Calculated properties

Calculations on the reaction O-Hf(NEtMe)3* + H2O → O-Hf(NEtMe)2(OH)* + HNEtMe (co-reactant's ligand exchange; following O-H* + Hf(NEtMe)4 → O-Hf(NEtMe)3* + HNEtMe; the grafted Hf is bonded to two O of the surface) on a-InGaZnO4 with 6.9 OH/nm² (slab model with a 1.16 nm² lateral cell) with r2SCAN+rVV10 (remark: one patch of a glass that a learned potential made; the reference surface relaxed to a lower form) yield a difference in zero-point energy between the transition state and the adsorbed state of -0.03 eV, a difference in zero-point energy between the transition state and the separated reactants of 0.07 eV, a ΔE_ZPE of adsorption, prior to reaction of 0.10 eV and a ZPE contribution to the overall reaction energy, with reactants and products both at infinite separation of 0.06 eV. With r2SCAN-D4/SMD//B3LYP-D4, we obtain for the aqueous cleavage of the Al-O bond of Al(OH)2(H2O)-OSi(OH)3 (a cluster model of a silicate of Al) by two HF (3 further explicit waters, etchant at 1 mol/L, its parts already together, a path on which the metal first binds the new group) (remark: this method missed its lab check; the change with temperature is unreliable; the metal has fewer neighbors than in many solids, so may react far more easily than its film; the metal may hold too few waters; ωB97M-V's barriers on metals are below measured ones; forms with a further bridge, which can be much lower, were left out) a decadic logarithm of the Eyring–Polanyi rate per bond in s⁻¹ at 80 °C with the pre-formed etchant complex at 1 mol dm⁻³ of 6.8. With r2SCAN+rVV10, we obtain for the ligand transfer F* + Si(CH3)4 → CH3* + SiF(CH3)3, which hands CH3 to a top Al atom (originally bonded to 5 F) on (11-20) face of alpha-AlF3 (periodic surface cell, 1.39 nm² in area) (remark: this method missed its lab check on barriers; a more strongly bound state lies off this path) a largest cumulative energy rise from any state to a later one on the reaction and desorption pathway of 1.09 eV. With r2SCAN, we obtain for a Ge–vacancy defect pair (GeY–VO) in bixbyite Y2O3 (-3 charge state, on the yttrium site with 6 oxygen neighbors between 2.25 and 2.33 Å) (remark: such values missed their lab check, which had only other elements) an initial-state chemical shift of the yttrium 3d binding energy for one atom 4.2 Å from the centre of the defect, referenced to the perfect lattice of -0.93 eV, an initial-state chemical shift of the yttrium 3d binding energy for one atom 4.5 Å from the centre of the defect, referenced to the perfect lattice of -0.94 eV and an initial-state chemical shift of the yttrium 3d binding energy for one atom 4.6 Å from the centre of the defect, referenced to the perfect lattice of -1.08 eV. With rev-vdW-DF2, we obtain for atomic B on the Ni/Si-terminated NiSi(010) surface (axes b < a < c, 1.7 B atoms/nm², most stable site) (remark: this method missed its lab check on pure metals) an adsorption energy of B relative to gas-phase BH3 − 3/2 H2 (negative = exothermic) of -0.45 eV. Calculations on P on C's site next to Si on C's site in 4H-SiC in P63mc (4H polytype, charge +1, Cs symmetry, local vibrational mode: the highest of 3, in a phonon gap) with r2SCAN (remark: its lab check passed, but had no case like this) yield an ω_harm of 689 cm⁻¹ and a harmonic wavenumber for ²⁸Si → ³⁰Si isotopic substitution at the Si atom of the defect of 678 cm⁻¹. With PBEsol, we obtain for the band of the antisymmetric Al-C stretch of CH3 bonded to two Al (mixed with the symmetric Al-C stretch of CH3 bonded to Al; one mode per cell) at the reacting site after the step O-SiMe3* + Al2Me6 → O-Al2Me5* + SiMe4 (earlier: SiMe3(NMe2) binds at O-H and loses NMe2 as HNMe2) on α-cristobalite SiO2(101) surface with 4.9 single silanol groups per nm² (computational cell 1.6 nm² in area) (remark: not checked against measurements; the product may have lower forms; rough, from few k-points) an in-plane infrared intensity I_x + I_y per cell of 310 km/mol. With HSE06, we obtain for a Ru-on-Ti substitution (RuTi) in rutile TiO2 (charge +1, spin 3/2, about D2h symmetry, nucleus: O with 3 Ti at 1.95 to 1.96 Å, 4.09 Å from the atom with the most spin, mean of 8 alike) a smallest-magnitude principal value of the ¹⁷O hyperfine tensor of 0.08 MHz, a ¹⁷O HFC principal value A_ii (second largest in magnitude) of 0.11 MHz, a largest-magnitude principal value of the ¹⁷O hyperfine tensor of -0.67 MHz and a core correction A_1c to the ¹⁷O Fermi-contact hyperfine coupling of 0.11 MHz. Calculations on HCOOH(ads) → COOH(ads) + H(ads) on Mo(110) at a (CH3)3CN precoverage of 2.9 nm⁻² (slab area 1.75 × 10⁻¹⁴ cm² per cell) with r2SCAN+rVV10//rev-vdW-DF2 (remark: the same calculation in rev-vdW-DF2 missed its lab check on clean surfaces' barriers; any barrier to entering the layer is left out) yield a transition-state energy relative to the gas-phase reactant of -1.34 eV. Calculations on a Mg–Mg defect pair (MgAl–MgAl) in alpha-Al2O3 in R-3c (charge +1, spin 3/2, about C1 symmetry, nucleus: O with 4 Al at 1.87 to 2.04 Å, 2.49 Å from the atom with the most spin) with DD-PBE0 on HSE06 geometries (remark: the ground state is unsure) yield a ¹⁷O isotropic hyperfine coupling constant of -6.88 MHz, an anisotropic part b of the ¹⁷O hyperfine interaction (A∥ = a_iso + 2b) of -8.16 MHz, a ¹⁷O quadrupolar coupling constant C_Q of -0.97 MHz and a spin density integrated over the atom's Voronoi cell of 0.139 electrons. Calculations on the recoil ejection of O from the surface of rearranged form of fluorinated β-Ga2O3(010), with terminal F and bridging F (O atom 1.75 Å below the topmost atom, with 3 O-Ga bonds to the surface, 9.664 eV recoil along the outward surface normal, 1.37 nm² cell, 0 K, single trajectory) with r2SCAN molecular dynamics yield a spin moment inside the atomic spheres of the oxygen at 5.08 fs of 0.00 μ_B, a spin moment inside the atomic spheres of the oxygen at 10.68 fs of 0.00 μ_B, a spin moment inside the atomic spheres of the oxygen at 16.34 fs of 0.00 μ_B, a spin moment inside the atomic spheres of the oxygen at 25.75 fs of 1.17 μ_B, a spin moment inside the atomic spheres of the oxygen at 38.05 fs of 1.34 μ_B and a spin moment inside the atomic spheres of the oxygen at 53.85 fs of 1.47 μ_B. With HSE06, we obtain for a Hg-on-Hf substitution (HgHf) in monoclinic HfO2 in P2_1/c (charge -3, spin 1/2, about C1 symmetry, nucleus: O with 3 Hf at 2.06 to 2.12 Å, 2.39 Å from the atom with the most spin) (remark: this charge is never the stable one) a ¹⁷O isotropic hyperfine coupling constant of -99.8 MHz, an anisotropic part b of the ¹⁷O hyperfine interaction (A∥ = a_iso + 2b) of -7.41 MHz, a ¹⁷O quadrupolar coupling constant C_Q of 0.53 MHz, an EFG asymmetry parameter η of 0.66, a spin density integrated over the atom's Voronoi cell of 0.075 electrons and a PAW-sphere s spin population of the atom of 0.011 electrons. Calculations on a Hf–Ta defect pair (HfZr–TaZr) in monoclinic ZrO2 (charge 0, spin 1/2, about C1 symmetry, nucleus: Zr with 7 O at 2.05 to 2.29 Å, 3.44 Å from the atom with the most spin) with HSE06 (remark: hardly checked against measurements for such a metal; the isotropic part is numerically unsure by about 3 MHz; the isotropic part lacks core polarization) yield a ⁹¹Zr isotropic hyperfine coupling constant of -13.0 MHz. With ωB97M-V/SMD//B3LYP-D4, we obtain for the second transition structure for HO2⁻ oxidation of the Si-Si bond in water, SiH2(SiH3)-SiH3 cluster model of silicon (1 further explicit water, etchant at 1 mol/L, multistep oxidation; at this point: Si-O forms, Si-Si breaks and O-O breaks) a WBI of the Si–Si bond to the leaving group of 0.62, an intrinsic atomic orbital partial charge on the central silicon atom of 0.09 e, a q_IAO(leaving Si) of 0.72 e and a Wiberg bond index (WBI) for the incipient Si–O bond of 0.15. Calculations on one H atom on free-standing graphene with a divacancy with rev-vdW-DF2 on r2SCAN+rVV10 geometries (remark: barely checked against measurements; bonds of the sheet break open) yield a relative energy at the most stable site, ½ H2 reference of 0.10 eV and a lowest-energy-site energy relative to adsorption on the pristine layer of -1.37 eV. Calculations on oxygen vacancy near the a-La2O3/a-SiO2 interface (at a depth of 2.4 Å in amorphous La2O3 from interface 1, 3-fold coordinated by La) with HSE06 (remark: one site in one model; a lower structure may be missing; this method missed its lab check) yield an effective correlation energy U_eff at charge state +1 of 0.67 eV. Calculations on Pt migration by the vacancy mechanism in Ru2Al3 in I4/mmm (starting from Pt on Al's site and a vacancy of Al, whose lowest pair has Pt moved to Ru's site) with r2SCAN yield a Bader charge on Pt in the most stable configuration of -2.27 e, a Pt magnetic moment in the lowest-energy configuration of 0.01 μ_B, a ground-state relaxation volume of -6.2 Å³, a d_min(Pt-Al) in the lowest-energy configuration of 2.57 Å and a d_min(Pt-Ru) in the lowest-energy configuration of 2.77 Å. With DD-PBE0 on HSE06 geometries, we obtain for a Li-on-Al substitution (LiAl) in 2H-AlN (charge 0, spin 1, about Cs symmetry, nucleus: Al with 4 N at 1.87 to 1.89 Å, 1.89 Å from the atom with the most spin, mean of 2 alike) a spin density integrated over the atom's Voronoi cell of -0.002 electrons. Calculations on the ligand transfer F* + SiHCl(CH3)2 → Cl* + SiHF(CH3)2, which hands Cl to a top Ga atom (originally bonded to 5 F) on amorphous GaF3 (periodic surface cell, 1.39 nm² in area) with r2SCAN+rVV10 (remark: not checked against measurements; one site of one small amorphous model) yield an energy of the deepest well located, relative to the separated reactants of -1.42 eV and a reaction energy from the most strongly bound state found to the separated products of 0.67 eV. Calculations on the reaction ScCp2Cl* → ScCpCl* + (Cp)* on Al/Sc-terminated Al3Sc(111) precovered with 10.3 H per nm² (slab area 2.03 × 10⁻¹⁴ cm² per cell) with rev-vdW-DF2 (remark: this method missed its lab check on clean surfaces' barriers; DFT didn't follow the whole path; the clean surface's value is doubtful; it binds differently on the clean surface) yield a ΔE_TS relative to the clean surface (gas-phase reference for both) of 1.04 eV. Calculations on a Re-on-Hf substitution (ReHf) in ordered Hf0.5Zr0.5O2 in Cmmm with r2SCAN yield a shortest Re–O bond length, q = 0 of 2.05 Å, a distance of the Re atom from the lattice site, charge 0 of 0.00 Å, a shortest Re–O bond length, q = -1 of 2.06 Å, a distance of the Re atom from the lattice site, charge -1 of 0.00 Å, a shortest Re–O bond length, q = -2 of 2.05 Å and a distance of the Re atom from the lattice site, charge -2 of 0.17 Å. With r2SCAN, we obtain for an O atom (bonded to 1 Ga and 2 Zn; 2.69 Å from the defect) at interstitial H (charge +1; as a hydroxyl; nearest metals Ga at 2.3 Å, Zn at 2.5 Å, In at 2.6 Å, Ga at 3.0 Å and In at 3.2 Å) in non-crystalline In–Ga–Zn oxide with [In]:[Ga]:[Zn] = 2:3:1 (remark: such values missed their lab check; a learned potential made the glass) a ¹⁷O NMR quadrupolar coupling parameter C_Q of 3.96 MHz and an EFG asymmetry parameter η of 0.83. With CCSD(T)//ωB97X-D3(BJ), we obtain for the protolytic elimination of HCl from W(OH)2Cl4 + H2O to form W(OH)3Cl3 in the gas phase (remark: the same calculation in ωB97M-V missed its lab check on activation energies; its basis overbinds saddles with such heavy atoms, so the barrier is probably too low) a ΔH‡(298 K) relative to separated reactants on the singlet surface of 62.8 kJ/mol. With HSE06 ΔSCF on r2SCAN+rVV10 geometries, we obtain for a Ni atom (in C10H10Ni; bonded to 8 C) of reacted NiCp2 (inserted into a surface Si-Si bond) on Si(100)(2×1) with 0.5 ML OH and 0.5 ML H paired on each dimer, with OH confined to one side of the row (surface coverage 0.85 nm⁻²) (remark: its lab check passed, but had no case like this; the surface is metastable, as it has a lower form; its calibration, in a metal, may not carry over; other products may be lower; less sure for a transition metal in a compound) a Ni 2p3/2 binding energy (referenced to the vacuum level of the adsorbate-free surface, calibrated to one measured line) of 858.62 eV. Calculations on atomic O on the Rh(111) surface (the most weakly bound atom of an adsorbed layer of 14.2 O atoms/nm² (8 per cell), with the others left on the surface, most stable site) with rev-vdW-DF2 yield a lowest of the three vibrational frequencies of O (host atoms fixed) of 504 cm⁻¹, a ν_mid(O) (middle of 3 modes, fixed host) of 506 cm⁻¹ and a highest of the three O normal-mode frequencies in a rigid host of 520 cm⁻¹. With r2SCAN with HSE06 band edges, we obtain for a Mn-on-Ge substitution (MnGe) in α-quartz GeO2 in P3_121 (chemical potentials referenced to the elemental phases) (remark: not checked against measurements) a defect formation energy E^f for a mid-gap Fermi level of 0.84 eV and a preferred defect charge q with the electron chemical potential at mid-gap of 0.00 e. With rev-vdW-DF2, we obtain for (CH3)3CNH2 on the Ir(111) surface at a hexafluoroacetylacetonate precoverage of 1.9 nm⁻² (1.61 nm² cell, hfac: hexafluoroacetylacetonate) a shortest N–Ir bond length between adsorbate and surface of 2.16 Å, a r_max(C–C), adsorbate-internal bonds of 1.54 Å and a d_C–N of the adsorbed species of 1.52 Å. Calculations on an O atom (bonded to 1 In, 1 Ga and 1 Zn; 2.93 Å from the defect) at an O vacancy holding one H (charge +1; as H on metal; the missing O was bonded to 2 Ga and 1 Zn; nearest metals Ga at 1.8 Å, Ga at 1.8 Å, Zn at 2.6 Å, Zn at 3.2 Å and Ga at 3.4 Å) in non-crystalline In–Ga–Zn oxide with [In]:[Ga]:[Zn] = 1:3:6 with r2SCAN (remark: such values missed their lab check; a learned potential made the glass) yield a ¹⁷O NMR quadrupolar coupling parameter C_Q of 4.71 MHz and an EFG asymmetry parameter η of 0.38. With binary-encounter-Bethe (BEB) theory on G0W0 levels//ωB97X-D3(BJ), we obtain for gaseous Mg(iPr-amd) (name: (N,N'-diisopropylacetamidinato)magnesium) (remark: not checked against measurements) a Maxwellian electron-impact ionization rate coefficient at T_e = 2 eV of 2.4e-15 m³/s, a Maxwellian electron-impact ionization rate coefficient at T_e = 3 eV of 1.2e-14 m³/s, a Maxwellian electron-impact ionization rate coefficient at T_e = 5 eV of 5.5e-14 m³/s and a Maxwellian electron-impact ionization rate coefficient at T_e = 10 eV of 2.4e-13 m³/s. With HSE06, we obtain for a Cd–Li defect pair (Cd_Ga–Li_i) in hexagonal GaN (most stable geometry for each charge state) (remark: not checked against measurements) an Ω_rel at q = 0 of 12.5 Å³, a rate of change of formation energy with (001) in-plane biaxial tensile strain at charge 0 of -226 meV/%, a strain derivative of the defect formation energy for uniaxial stress along [100] (tensile strain positive), charge state 0, minimum over defect orientations of -80 meV/% and a dE_f/dε for uniaxial stress ∥ [100] (ε > 0 in tension, q = 0, max. over orientations) of -70 meV/%. With r2SCAN on r2SCAN+rVV10 geometries, we obtain for intact adsorbed PhSH on Ru(0001) slab with H adatoms in threefold fcc sites at full monolayer coverage (surface coverage 0.99 nm⁻²) an electron work function (EWF) with adsorbate of 4.66 eV. Calculations on 6-atom Mn nucleus on a substrate-free MoS2 monolayer with one S vacancy for every 16 top S sites (no reaction with the surface) with rev-vdW-DF2 (remark: the same calculation in r2SCAN+rVV10 missed its lab check; its magnetic state differs between methods; the flat form isn't level) yield an energy of the heaped or upright form relative to the flat-lying form of -1.04 eV.